DFT-r2SCAN predicts that chalcopyrite CdGeP2 in I-42d has a cell parameter a of 5.761 angstrom, a lattice constant c of 10.83 angstrom, a calculated density of 4.564 g/cm3, a mean nearest-neighbour distance of 2.393 angstrom and a mean Ge–neighbor distance (4 nearest neighbors) of 2.336 angstrom. Experimentally, it has a = 5.741, c = 10.775 Å (chalcopyrite, 298 K) and a density of 4.48 g/cm³ (chalcopyrite).
DFT-r2SCAN gives VNbO4 (110) in C2/m (11.0-Å-thick slab) a surface energy of 0.86 J/m².
HSE06+D3(BJ) gives an atomically thin sheet of PtPd2Te3Se3 in R3 (1L) a calculated minimum direct band gap of 0.955 eV.
DFT-PBEsol gives Tl_Al (site 5 of 5) in La2AuAl7 in C222 (1/21 substitution) a mean density of states in a window of roughly ±0.4 eV centred on E_F of 0.378 states/eV per atom.